Computed values

harmonic transition-state theory on rev-vdW-DF2 gives the reaction Ru(hfac)2(CO)2* → Ru(hfac)2(CO)* + CO* on Ru(0001) precovered with 15.7 Zn per nm² (1.59 nm² cell, hfac: hexafluoroacetylacetonate) (remark: this method missed its lab check on clean surfaces' barriers; may be too fast, as any rise to the separated fragments isn't counted) a 200 °C forward rate constant, log10(k/s⁻¹) of -5.5, a 300 °C forward rate constant, log10(k/s⁻¹) of -2.2, a 400 °C forward rate constant, log10(k/s⁻¹) of 0.0 and a log10 of the reactive sticking coefficient at 300 °C of -17.3.
harmonic transition-state theory on RPBE//rev-vdW-DF2 gives N2H4* → 2 NH2* on Cp-precovered Rh(111) (1.3 Cp/nm²) (1.57 nm² surface supercell) a 200 °C forward rate constant, log10(k/s⁻¹) of 10.8, a 300 °C forward rate constant, log10(k/s⁻¹) of 11.3, a 400 °C forward rate constant, log10(k/s⁻¹) of 11.6 and a log10 kb (s⁻¹ per site, unit coverages) at 300 °C of -0.7.